Task: estimate the LDA result for ScInN2 in P4/mmm, tetragonal (+1% uniaxial strain parallel to [001]).
Answer: cell volume per atom 11.6 Å3/atom

Q: What does LDA give for PbMoS2Se2 in Cm, monoclinic?
A: The formation energy from the elements is -0.40 eV per atom.

Task: estimate the SevenNet-l3i5 (machine-learned potential) result for hexagonal sodium antimonide in P6_3/mmc, hexagonal (+2.4% (11-20) biaxial strain, out-of-plane dimension fixed) (remark: without LO-TO splitting).
Answer: maximum zone-center phonon frequency (no LO-TO splitting) 168 cm^-1

As measured, Si0.5Ge0.5 (alloy, amorphous) has an optical gap of 1.45 eV (film, hydrogenated a-Si,Ge:H, about 50 at.% Ge, glow discharge, Tauc plot).
Task: estimate the PBE0@PBE result for SiGe in R-3m, rhombohedral (-1% biaxial strain parallel to (0001)).
Answer: calculated bandgap 1.47 eV

Task: estimate the PBE result for Hf2ZrTiO8 in Pmm2, orthorhombic (-1% biaxial strain parallel to (001)).
Answer: lattice constant a 3.931 Å, b 6.304 Å, c-axis length 9.669 Å, ρ 4.325 g/cm3, average nearest-neighbor distance 1.939 Å and smallest first-neighbour distance of zirconium 1.962 Å

Task: estimate the PET-MAD-S 1.6 (machine-learned potential) result for HfTi2TaSi8 in Pm, monoclinic (remark: without LO-TO splitting).
Answer: maximum zone-center phonon frequency (no LO-TO splitting) 454 cm^-1

Q: What does PBE give for ZrTi2MoSi8 in C222, orthorhombic (-2.4% uniaxial strain parallel to [001])?
A: The longest center-to-vertex distance in the Zr coordination polyhedron is 2.867 Å and the avg. transverse strain ε_T is 0.405 %.

Task: estimate the PBEsol result for Hf3TiO8 in Immm, orthorhombic.
Answer: formation energy from the elements -3.49 eV per atom